Computed values

compound  method  remark  result
a-Ge₀.₂Te₀.₃₈S₀.₄₂  r2SCAN+rVV10  a learned potential made the glass; the alloy has partly unmixed; this method failed its lab check; its conductivities tend to be low  κAF(600 K) 0.145 W/m-K
amorphous Zn73Al27 oxide  r2SCAN+rVV10  a learned potential made the glass; this method failed its lab check; its conductivities tend to be low  κAF(100 K) 0.435 W/m-K; κAF(150 K) 0.562 W/m-K; κAF(200 K) 0.649 W/m-K; κAF(250 K) 0.709 W/m-K; κAF(400 K) 0.804 W/m-K; κAF(500 K) 0.834 W/m-K
a-Ge₀.₁₈As₀.₃₂S₀.₅  r2SCAN+rVV10  a learned potential made the glass; this method failed its lab check; its conductivities tend to be low  κAF(600 K) 0.188 W/m-K
amorphous Zr67Ti33 oxide  r2SCAN+rVV10  a learned potential made the glass; this method failed its lab check; its conductivities tend to be low  κAF(100 K) 0.494 W/m-K; κAF(150 K) 0.720 W/m-K; κAF(200 K) 0.884 W/m-K; κAF(250 K) 0.999 W/m-K; κAF(400 K) 1.18 W/m-K; κAF(500 K) 1.24 W/m-K
amorphous Zn51Ga49 oxide  r2SCAN+rVV10  a learned potential made the glass; this method failed its lab check; its conductivities tend to be low  κAF(100 K) 0.477 W/m-K; κAF(150 K) 0.611 W/m-K; κAF(200 K) 0.698 W/m-K; κAF(250 K) 0.758 W/m-K; κAF(400 K) 0.850 W/m-K; κAF(500 K) 0.877 W/m-K
a-C-H-Si-B (32 at.% H, 12 at.% Si and 10 at.% B, balance C, ρ = 2.359 g/cm³)  r2SCAN+rVV10  a learned potential made the glass; this method failed its lab check; its conductivities tend to be low  κAF(100 K) 0.381 W/m-K; κAF(150 K) 0.609 W/m-K; κAF(200 K) 0.791 W/m-K; κAF(250 K) 0.932 W/m-K; κAF(400 K) 1.19 W/m-K; κAF(500 K) 1.28 W/m-K
a-Al₀.₄₅Y₀.₂₄Si₀.₁₉Hf₀.₁₂O₁.₆₅₅  r2SCAN+rVV10  a learned potential made the glass; this method failed its lab check; its conductivities tend to be low  κAF(600 K) 1.06 W/m-K
a-Sb₀.₂₂Te₀.₆₅Se₀.₁₃  r2SCAN+rVV10  a learned potential made the glass; this method failed its lab check; its conductivities tend to be low  κAF(100 K) 0.148 W/m-K; κAF(150 K) 0.154 W/m-K; κAF(200 K) 0.156 W/m-K; κAF(250 K) 0.157 W/m-K; κAF(400 K) 0.158 W/m-K; κAF(500 K) 0.158 W/m-K
a-HfYAlOxNy (Hf:Y:Al = 60:30:10, O:N = 50:50)  r2SCAN+rVV10  a learned potential made the glass; this method failed its lab check; its conductivities tend to be low  κAF(600 K) 0.904 W/m-K
a-As₀.₁₁Sb₀.₁₇Se₀.₆₁S₀.₁₁  r2SCAN+rVV10  a learned potential made the glass; this method failed its lab check; its conductivities tend to be low  κAF(100 K) 0.137 W/m-K; κAF(150 K) 0.144 W/m-K; κAF(200 K) 0.147 W/m-K; κAF(250 K) 0.149 W/m-K; κAF(400 K) 0.150 W/m-K; κAF(500 K) 0.151 W/m-K
a-C-H-Si (27 at.% H and 25 at.% Si, balance C, ρ = 2.115 g/cm³)  r2SCAN+rVV10  a learned potential made the glass; this method failed its lab check; its conductivities tend to be low  κAF(600 K) 0.947 W/m-K
a-Si₀.₆₆Na₀.₃₄O₁.₄₉  r2SCAN+rVV10  a learned potential made the glass; this method failed its lab check; its conductivities tend to be low  κAF(600 K) 0.958 W/m-K
a-HfSiLaOxNy (Hf:Si:La = 52:32:16, O:N = 80:20)  r2SCAN+rVV10  a learned potential made the glass; this method failed its lab check; its conductivities tend to be low  κAF(100 K) 0.348 W/m-K; κAF(150 K) 0.465 W/m-K; κAF(200 K) 0.552 W/m-K; κAF(250 K) 0.617 W/m-K; κAF(400 K) 0.727 W/m-K; κAF(500 K) 0.764 W/m-K
a-In₀.₇₄Ga₀.₂₆Ox  r2SCAN+rVV10  a learned potential made the glass; this method failed its lab check; its conductivities tend to be low  κAF(100 K) 0.448 W/m-K; κAF(150 K) 0.588 W/m-K; κAF(200 K) 0.684 W/m-K; κAF(250 K) 0.749 W/m-K; κAF(400 K) 0.849 W/m-K; κAF(500 K) 0.878 W/m-K
a-Sb₀.₅₉Te₀.₂₃Se₀.₁₈  r2SCAN+rVV10  a learned potential made the glass; this method failed its lab check; its conductivities tend to be low  κAF(600 K) 0.165 W/m-K
amorphous Bi44Te56 oxide  r2SCAN+rVV10  a learned potential made the glass; this method failed its lab check; its conductivities tend to be low  κAF(100 K) 0.271 W/m-K; κAF(150 K) 0.346 W/m-K; κAF(200 K) 0.399 W/m-K; κAF(250 K) 0.437 W/m-K; κAF(400 K) 0.497 W/m-K; κAF(500 K) 0.516 W/m-K